Simulation summary

r²SCAN gives the (100) Pt8Mo surface (space group I4/mmm, no. 139) (thickness t = 8.3 Å) a workfunction of 5.41 eV. HSE gives the (110) Sn2In2Cu surface (space group C2/c, no. 15) (thickness t = 11.2 Å) a workfunction of 4.13 eV. r²SCAN predicts that a (111)-oriented film of Al3Dy (roughly 7 Å in thickness, outermost Dy sites occupied by Sc) has a workfunction of 4.22 eV. r2SCAN+D3(BJ)-ATM+SOC predicts that the (100) surface of Th2Pd2In (space group P4/mbm) (15.6 Å film) has a workfunction of 3.21 eV. HSE gives the (010) surface of MgCoGa2 (space group P21/c) (10.7 Å film) a workfunction of 4.49 eV. HSE predicts that a (0001)-oriented film of RhIr2Mg6 (approximately 8 Å thick, indexed in the ordered unit cell, with Ag on the outermost Mg sites) has a workfunction of 4.14 eV. r²SCAN predicts that the (010) MoTaSi surface (space group Ima2, no. 46) (thickness t = 9.0 Å) has a workfunction of 3.92 eV. HSE gives the (001) GaTi surface (space group I41/amd, no. 141) (thickness t = 19.2 Å) a workfunction of 3.71 eV.